Computed values

According to r2SCAN+rVV10, the C15 Laves phase BaPd₂(111) surface has a γ_surf of 1.06 J/m^2. At the r2SCAN+rVV10 level, the Ca₃PN(010) surface (space group Pnma, orthorhombic) (remark: may be polar) shows a γ_surf of 1.28 J/m^2. At the r2SCAN meta-GGA level, the RhIrO₃(102̄) surface (space group P2₁/c, monoclinic) shows a γ_surf of 1.77 J/m^2. At the r2SCAN meta-GGA level, the (100) surface of ThSb (space group Fm-3m) shows a γ_surf of 0.66 J/m^2. According to r2SCAN meta-GGA, the Mg₂Pt(011) surface (space group Fddd, orthorhombic) has a γ_surf of 1.15 J/m^2. According to r2SCAN+rVV10, the L12 NaPb₃(100) surface has a γ_surf of 0.47 J/m^2. At the r2SCAN+rVV10 level, the Cs₃TeI(100) surface (space group P2₁/m, monoclinic) shows a γ_surf of 0.17 J/m^2. At the r2SCAN meta-GGA level, the AgMo₆S₈(213̄1) surface (space group R3̄, rhombohedral) (remark: perhaps lowered by a distortion) shows a γ_surf of 0.60 J/m^2. According to r2SCAN+rVV10, the NiRhP(101) surface (space group P4/nmm, tetragonal) (non-spin-polarized) has a γ_surf of 2.17 J/m^2. At the r2SCAN meta-GGA level, the HfZr₂Ga₅Bi₂(001) surface (space group I4/mmm, tetragonal) shows a γ_surf of 0.62 J/m^2. According to r2SCAN+rVV10, the antiperovskite Sc₃InB(210) surface (space group Pm3̄m, cubic) has a γ_surf of 1.72 J/m^2. According to DFT (PBE), the Ca₂Ir(331) surface (space group Fm3̄m, cubic) has a γ_surf of 0.67 J/m^2. At the r2SCAN+rVV10 level, the B2 ZrRu(211) surface shows a γ_surf of 2.72 J/m^2. At the r2SCAN meta-GGA level, the sodium fluoride(202̄1) surface (space group P6₃/mmc, hexagonal) shows a γ_surf of 0.60 J/m^2. At the r2SCAN meta-GGA level, the bismuth magnesium titanate(022̄1) surface (space group R3, rhombohedral) (remark: perhaps lowered by a distortion) shows a γ_surf of 0.92 J/m^2. At the r2SCAN+rVV10 level, the NaCl-type thorium mononitride(311) surface shows a γ_surf of 1.82 J/m^2. At the r2SCAN meta-GGA level, the CsIrGe(112̄3) surface (space group P6₃/mmc, hexagonal) shows a γ_surf of 0.53 J/m^2. At the r2SCAN+rVV10 level, the Hf₂Te(112) surface (space group I4/mmm, tetragonal) shows a γ_surf of 0.45 J/m^2. At the r2SCAN meta-GGA level, the MgAu₈(0001) surface (space group P3̄1m, trigonal) shows a γ_surf of 0.89 J/m^2. At the DFT (PBE) level, the Cs₄LiTiO₄(100) surface (space group I4̄, tetragonal) shows a γ_surf of 0.04 J/m^2. According to r2SCAN meta-GGA, the ScBeAlC₂(011̄2) surface (space group P3m1, trigonal) has a γ_surf of 2.05 J/m^2. At the r2SCAN+rVV10 level, the YScAu₂(111) surface (space group Fm3̄m, cubic) shows a γ_surf of 1.44 J/m^2. According to r2SCAN+rVV10, the Y₂CuO₂Cl₃(001) surface (space group P2₁/m, monoclinic) (a different cut) has a γ_surf of 0.30 J/m^2. According to r2SCAN meta-GGA, the Co₃AlO₆(0001) surface (space group R3, rhombohedral) (non-spin-polarized) (remark: may be polar) has a γ_surf of 2.28 J/m^2.